formula; system; method; remark; shortest Au-Ru distance from the solute [Å]; shortest Au-O distance from the solute [Å]; shortest Au-Si distance from the solute [Å]; atoms-in-molecules (AIM) charge of the Au solute atom [e]; V_Voronoi of the Au solute [Å³]
Au-segregated Ru(0001)/α-quartz SiO₂(0001) coincidence interface, O-terminated; preferred site, area per solute 0.82 nm², surface cell ratio 13:4, relative rotation 13.9°, residual SiO₂ strain -0.9% / -0.9%; r²SCAN; an idealized interface, with no sites tried inside the SiO2; 2.71; 2.84; 3.51; -0.26; 16.2